Computed values

Task: estimate the PBE result for LiNbCl6 (R-3).
Answer: formation energy -1.54 eV per atom

Q: What does LDA give for BaTaIr6Si4 (P6/mmm) (remark: doubtful: it includes the strain energy of another functional's geometry)?
A: The formation energy is -0.40 eV per atom.

Q: What does rSCAN give for Pb5S3Se2 (R-3m) (remark: doubtful: it includes the strain energy of another functional's geometry)?
A: The formation energy is -0.66 eV per atom.

Task: estimate the LDA result for SiSI2 (C2/m) (remark: doubtful: it includes the strain energy of another functional's geometry).
Answer: formation energy -0.26 eV per atom

Task: estimate the PBE result for K3AuH4O4 (Imm2) (remark: doubtful: it includes the strain energy of another functional's geometry).
Answer: formation energy -0.99 eV per atom

Q: What does PBE+D3(BJ) give for In4Te2SeS (P3m1)?
A: The formation energy is -0.37 eV per atom.

Q: What does PBE give for TlGa2AlP4 (Pm)?
A: The formation energy is -0.28 eV per atom.

Task: estimate the PET-MAD-S 1.6 (machine-learned potential) result for K4AlTaCl12 (R-3m).
Answer: formation energy -1.97 eV per atom

Task: estimate the SevenNet-0 (machine-learned potential) result for InSc3O6 (Pm).
Answer: formation energy -2.96 eV per atom

Task: estimate the MACE-MPA-0 (machine-learned potential) result for Ni2PdSn (Fm-3m).
Answer: formation energy -0.23 eV per atom

Q: What does vdW-DF2 give for SbGaN2 (P3m1)?
A: The formation energy is 0.17 eV per atom.

Task: estimate the PET-OMat-S (machine-learned potential) result for Ga3AlN4 (P-43m).
Answer: formation energy -0.75 eV per atom

Task: estimate the PW91 result for LiAlHf2O6 (Pmm2).
Answer: formation energy -2.95 eV per atom

Task: estimate the PBEsol result for ZrNb3O8 (Pmm2).
Answer: formation energy -2.71 eV per atom

Q: What does PET-OMat-S+D3(BJ) (machine-learned potential) give for Sc2PCl2Br (P2/m)?
A: The formation energy is -1.63 eV per atom.

Task: estimate the PET-OMat-S (machine-learned potential) result for ScB5N6 (P-6m2) (remark: doubtful: it includes the strain energy of another functional's geometry).
Answer: formation energy -0.14 eV per atom

Q: What does r²SCAN give for MnCoNi6 (Pmm2) (remark: doubtful: it includes the strain energy of another functional's geometry)?
A: The formation energy is -0.07 eV per atom.

Task: estimate the PBEsol result for InNbO2S2 (P21).
Answer: formation energy -1.50 eV per atom

Task: estimate the r²SCAN result for Sn2PbSeTe2 (P3m1).
Answer: formation energy -0.39 eV per atom

Task: estimate the vdW-DF-C09 result for SbNbP2Cl2 (P3m1) (remark: doubtful: it includes the strain energy of another functional's geometry).
Answer: formation energy -0.52 eV per atom

Task: estimate the PBEsol result for TiNbO4 (Pmn21).
Answer: formation energy -2.91 eV per atom

Q: What does LDA give for hafnium(IV) carbide (P63/mmc) (started as NiAs type) (remark: doubtful: it includes the strain energy of another functional's geometry)?
A: The formation energy is -0.50 eV per atom.
Measurements on HfC (Fm-3m) find a formation enthalpy of -209.6 kJ/mol.

Q: What does r²SCAN give for TiNb2Si6 (C222) (remark: doubtful: it includes the strain energy of another functional's geometry)?
A: The formation energy is -0.54 eV per atom.

Task: estimate the PBEsol result for Mg2CdWTe6 (I4/m).
Answer: formation energy 0.06 eV per atom